DFT results

Pt₃Ag₇, (110)-oriented film, ~9 Å slab cut parallel to {111} of the cubic parent structure, with Cu occupying the outermost Ag sites
functional: GGA-PBEsol
calculated bandgap: 0.0 eV

(112̄0) InAl₃N₂P₂ surface (#156), 3.5 Å thin film
functional: HSEsol
calculated bandgap: 2.6 eV